crystal, space group, system, method, remark, total energy minus that of the P-6m2 configuration in which 40% of pairs are unlike [meV/atom]
HfTaNb2N4, P-6m2, P-6m2 order with 20% unlike pairs, PBEsol, doubtful: it includes the strain energy of another functional's geometry, -1.211